Tl2ZnF4 (I4/mmm): calculated and measured properties

### Lattice constant a
| source | value | notes |
|---|---|---|
| DFT (r2SCAN) | 4.099 Å | calculated |
| hybrid DFT (HSE06) | 4.151 Å | calculated |
| expt. | 4.105 Å | K2NiF4 type |

### Lattice constant c
| source | value | notes |
|---|---|---|
| DFT (r2SCAN) | 13.91 Å | calculated |
| hybrid DFT (HSE06) | 14.21 Å | calculated |
| expt. | 14.1 Å | K2NiF4 type |